Calculated properties

Q: What does rev-vdW-DF2 give for NBN on the (111) surface of iridium?
A: The net Bader charge on the adsorbate is -0.82 e, the work function change on adsorption (one adsorbate per 1.03 nm²) is 0.05 eV and the highest harmonic wavenumber of the adsorbate is 1421 cm-1.

Q: What does rev-vdW-DF2 give for H2 adsorbed on Rh(111) precovered with 7.9 O per nm² (1.01 nm² cell)?
A: The net Bader charge on the adsorbate is 0.00 e, the work function change on adsorption is -0.02 eV and the highest harmonic wavenumber of the adsorbate is 4276 cm-1.

Q: What does r2SCAN+rVV10 give for LaCp3 adsorbed on α-cristobalite SiO2(101) with 4.9 single silanols per nm² (molecular adsorbate, areal density 0.61 nm⁻²)?
A: The net Bader charge on the adsorbate is 0.05 e and the vacuum level shift on adsorption is 0.04 eV.

Q: What does r2SCAN+rVV10 give for GeCl4 adsorbed on the hydroxylated α-Al2O3 (0001) surface (15.3 bridging OH nm⁻²) (molecular adsorbate, areal density 0.73 nm⁻²)?
A: The net Bader charge on the adsorbate is 0.02 e and the vacuum level shift on adsorption is 0.00 eV.

Q: What does rev-vdW-DF2 give for MoCl5 adsorbed on Mo(110) precovered with 8.0 Cl per nm² (1.12 nm² cell) (remark: the layer rearranges into a higher form than its reference, and a lower one may exist; an adsorbed state may be short-lived)?
A: The net Bader charge on the adsorbate is -0.67 e, the work function change on adsorption is 0.88 eV and the highest harmonic wavenumber of the adsorbate is 408 cm-1.

Task: estimate the rev-vdW-DF2 result for CH2C(C)CC(CH)CH2 adsorbed on Ru(10-15).
Answer: net Bader charge on the adsorbate -1.31 e, work function change on adsorption (one adsorbate per 1.35 nm²) -0.31 eV and highest harmonic wavenumber of the adsorbate 3087 cm-1

Task: estimate the rev-vdW-DF2 result for CHCHCHCH adsorbed on Si-terminated hexagonal MoSi2(10-11).
Answer: net Bader charge on the adsorbate -2.56 e, work function change on adsorption (one adsorbate per 1.07 nm²) -0.61 eV and highest harmonic wavenumber of the adsorbate 3010 cm-1

Q: What does r2SCAN+rVV10 give for pyrrole adsorbed on Si(100)-(2×1), with one H on each dimer atom (coverage 0.85 per nm², intact)?
A: The net Bader charge on the adsorbate is 0.02 e and the vacuum level shift on adsorption is 0.04 eV.

Q: What does r2SCAN+rVV10 give for W(NtBu)2(NMe2)2 adsorbed on hydroxylated anatase TiO2(001), with 4.7 terminal OH per nm² (molecular adsorbate, areal density 0.39 nm⁻²) (remark: the real surface's reconstruction is left out)?
A: The net Bader charge on the adsorbate is 0.28 e and the vacuum level shift on adsorption is -0.72 eV.

Q: What does rev-vdW-DF2 give for atomic O adsorbed on Al-terminated RuAl(100) precovered with 16.7 O per nm² (slab area 1.07 × 10⁻¹⁴ cm² per cell) (remark: the surface itself rearranges; the layer rearranges into a lower form than its reference; the layer has a lower arrangement that the search missed)?
A: The net Bader charge on the adsorbate is -1.62 e, the work function change on adsorption is 0.24 eV and the highest harmonic wavenumber of the adsorbate is 715 cm-1.

Task: estimate the rev-vdW-DF2 result for CHC(CF2)O on the (111) surface of copper.
Answer: net Bader charge on the adsorbate -0.81 e, work function change on adsorption (one adsorbate per 0.9 nm²) -0.14 eV and highest harmonic wavenumber of the adsorbate 3001 cm-1

Task: estimate the rev-vdW-DF2 result for Ti(CH3CH(CH3)O)N adsorbed on N/Ti-terminated TiN(100).
Answer: net Bader charge on the adsorbate -0.54 e, work function change on adsorption (one adsorbate per 1.07 nm²) 0.28 eV and highest harmonic wavenumber of the adsorbate 3013 cm-1

Q: What does rev-vdW-DF2 give for CH3C(C)CH on N-terminated ε-TaN(10-11)?
A: The net Bader charge on the adsorbate is -0.83 e, the work function change on adsorption (one adsorbate per 1.12 nm²) is -0.41 eV and the highest harmonic wavenumber of the adsorbate is 3050 cm-1.

Task: estimate the rev-vdW-DF2 result for CHC on Co/Si-terminated CoSi(100) with 12.8 preadsorbed Si atoms per nm² (slab area 1.17 × 10⁻¹⁴ cm² per cell).
Answer: net Bader charge on the adsorbate -2.72 e, work function change on adsorption -0.09 eV and highest harmonic wavenumber of the adsorbate 2943 cm-1